First-principles data

1. cubic Rb2TeCl6(100)/monoclinic TaON(100): r2SCAN+rVV10 with HSE06 band edges valence-band offset (Rb2TeCl6 minus TaON) -0.192 eV, conduction-band offset (Rb2TeCl6 minus TaON) -0.195 eV
2. cubic BaO(100)/cubic BeS(100): r2SCAN+rVV10 with HSE06 band edges valence-band offset (BaO minus BeS) 0.840 eV, conduction-band offset (BaO minus BeS) -0.0122 eV
3. orthorhombic Ba2ZnBi2(011)/monoclinic ZrSe3(001): r2SCAN+rVV10 with HSE06 band edges valence-band offset (Ba2ZnBi2 minus ZrSe3) 1.30 eV, conduction-band offset (Ba2ZnBi2 minus ZrSe3) 0.390 eV
4. tetragonal CaMoO4(001)/orthorhombic Sb2S3(100): r2SCAN+rVV10 with HSE06 band edges valence-band offset (CaMoO4 minus Sb2S3) -2.55 eV, conduction-band offset (CaMoO4 minus Sb2S3) 0.483 eV
5. orthorhombic MoO3(100)/rhombohedral SnSb2Te4(0001): r2SCAN+rVV10 with HSE06 band edges valence-band offset (MoO3 minus SnSb2Te4) -2.62 eV, conduction-band offset (MoO3 minus SnSb2Te4) 0.369 eV
6. cubic BaF2(110)/cubic Cs2GeF6(110): r2SCAN+rVV10 with HSE06 band edges valence-band offset (BaF2 minus Cs2GeF6) 0.943 eV, conduction-band offset (BaF2 minus Cs2GeF6) 0.985 eV
7. pyrochlore Lu2Sn2O7(110)/cubic PbS(110): r2SCAN+rVV10 with HSE06 band edges valence-band offset (Lu2Sn2O7 minus PbS) -2.60 eV, conduction-band offset (Lu2Sn2O7 minus PbS) 1.41 eV
8. orthorhombic CaZrO3(001)/cubic BAs(110): r2SCAN+rVV10 with HSE06 band edges valence-band offset (CaZrO3 minus BAs) -4.44 eV, conduction-band offset (CaZrO3 minus BAs) -0.564 eV
9. chalcopyrite MgGeAs2(110)/cubic Li2S(110), coincidence cell 2: r2SCAN+rVV10 with HSE06 band edges valence-band offset (MgGeAs2 minus Li2S) 2.04 eV, conduction-band offset (MgGeAs2 minus Li2S) -0.770 eV
10. Fm-3m SrF2(111) on I4/mmm KAgO(110): r2SCAN+rVV10 with HSE06 band edges valence-band offset (SrF2 minus KAgO) -4.57 eV, conduction-band offset (SrF2 minus KAgO) 1.54 eV
11. rhombohedral InBO3(10-11)/trirutile-type MgTa2O6(101): r2SCAN+rVV10 with HSE06 band edges valence-band offset (InBO3 minus MgTa2O6) -0.447 eV, conduction-band offset (InBO3 minus MgTa2O6) -0.131 eV
12. tetragonal MnF2(100)/matlockite-type BaHBr(001): r2SCAN+rVV10 with HSE06 band edges valence-band offset (MnF2 minus BaHBr) -0.900 eV, conduction-band offset (MnF2 minus BaHBr) -0.163 eV
13. tetragonal Si3Ge(110) [diamond structure (100)]/hexagonal WSe2(0001), coincidence cell 2: r2SCAN+rVV10 with HSE06 band edges valence-band offset (Si3Ge minus WSe2) 0.573 eV, conduction-band offset (Si3Ge minus WSe2) -0.0172 eV
14. R-3m LaSb5O12(10-14) on P2/c MgWO4(110): r2SCAN+rVV10 with HSE06 band edges valence-band offset (LaSb5O12 minus MgWO4) 1.07 eV, conduction-band offset (LaSb5O12 minus MgWO4) 0.956 eV
15. trigonal Te(10-10)/cubic CaO(100): r2SCAN+rVV10 with HSE06 band edges valence-band offset (Te minus CaO) 1.57 eV, conduction-band offset (Te minus CaO) -3.33 eV
16. B3 BeTe(110)/orthorhombic La2TiO5(001): r2SCAN+rVV10 with HSE06 band edges valence-band offset (BeTe minus La2TiO5) 3.21 eV, conduction-band offset (BeTe minus La2TiO5) 0.498 eV
17. rhombohedral RbYS2(10-14)/cubic PbSe(110): r2SCAN+rVV10 with HSE06 band edges valence-band offset (RbYS2 minus PbSe) -1.19 eV, conduction-band offset (RbYS2 minus PbSe) 1.72 eV
18. Pa-3 PtP2(110) on F-43m InSb(110): r2SCAN+rVV10 with HSE06 band edges valence-band offset (PtP2 minus InSb) -0.294 eV, conduction-band offset (PtP2 minus InSb) 1.37 eV
19. F-43m InSb(111)A on P-3m1 MgAl2C2(0001): r2SCAN+rVV10 with HSE06 band edges valence-band offset (InSb minus MgAl2C2) 0.772 eV, conduction-band offset (InSb minus MgAl2C2) -1.67 eV
20. P42/mnm MgF2(101) on Pbcm PbO(100): r2SCAN+rVV10 with HSE06 band edges valence-band offset (MgF2 minus PbO) -5.13 eV, conduction-band offset (MgF2 minus PbO) 1.60 eV
21. orthorhombic Rb2P3(011)/cubic Ge(100): r2SCAN+rVV10 with HSE06 band edges valence-band offset (Rb2P3 minus Ge) -0.483 eV, conduction-band offset (Rb2P3 minus Ge) 0.202 eV
22. cubic SrO(100)/cubic BaSnO3(100): r2SCAN+rVV10 with HSE06 band edges valence-band offset (SrO minus BaSnO3) -0.756 eV, conduction-band offset (SrO minus BaSnO3) 1.43 eV
23. orthorhombic AlGaN2(100) [wurtzite (11-20)]/olivine-type BeAl2O4(101): r2SCAN+rVV10 with HSE06 band edges valence-band offset (AlGaN2 minus BeAl2O4) 2.26 eV, conduction-band offset (AlGaN2 minus BeAl2O4) -1.75 eV
24. I-42d CuAlSe2(110) on F-43m AlAs(110): r2SCAN+rVV10 with HSE06 band edges valence-band offset (CuAlSe2 minus AlAs) -0.219 eV, conduction-band offset (CuAlSe2 minus AlAs) 0.110 eV